We ran LAK ΔSCF on r2SCAN geometries on a Ru atom (bonded to 1 O at 2.27 Å and 9 Ru at 2.58 to 2.77 Å; in the electrode's outer plane) in a stack of amorphous SiO2 between Ru(0001) electrodes with 1.1 more O per nm² (remark: atoms' shifts narrowly missed their lab check; one small model of the interface) and found that its Ru 3d core-level shift relative to the free RuO₄ molecule (solid BE from E_F, molecular BE from E_vac) is -15.57 eV and its Ru 3d BE shift vs. the electrode-interior average is -0.35 eV. We ran PBEsol ΔSCF on r2SCAN geometries on a Ru atom (bonded to 1 O at 2.42 Å and 9 Ru at 2.56 to 2.84 Å; in the electrode's outer plane) in a stack of amorphous HfO2 between Ru(0001) electrodes (remark: atoms' shifts narrowly missed their lab check; one small model of the interface; the stack has a lower, rebuilt form) and found that its Ru 3d core-level shift relative to the free RuO₄ molecule (solid BE from E_F, molecular BE from E_vac) is -14.93 eV, its Ru 3d BE shift vs. the electrode-interior average is -0.35 eV, its initial-state shift ΔE_B of the Ru 3d level relative to its mean in the interior of the electrode is -0.23 eV and its final-state contribution to the Ru 3d core-level shift relative to the mean line inside the electrode is -0.12 eV.